Computed values

crystal & symmetry & case & theory & calculated Eg [eV] & measured \\
\hline
Ni4Ag & C2/m & - & HSE06 hybrid DFT & 0.00 & - \\
GeSiO4 & Cmmm & at 4 GPa & r2SCAN meta-GGA & 4.17 & - \\
trigonal RuInTlH6 & P312, No. 149 & - & DFT (PBEsol) & 1.10 & - \\
CaNiAg4 & P-6m2 & - & HSE06 hybrid DFT & 0.00 & - \\
monoclinic PbS & P21/m, No. 11 & - & DD-RSH-CAM & 1.47 & PbS (rock salt): band gap = 0.4 eV (end member of PbS-SrS alloy series) \\
tetragonal Ni4Cr & I4/m, No. 87 & - & MS-B86bl & 0.00 & - \\
tetragonal AlGa2InSb4 & P-42m, No. 111 & - & HSE06 hybrid DFT & 0.82 & - \\
cubic Zn3BeSe4 & P-43m, No. 215 & - & HSE06 hybrid DFT & 3.00 & - \\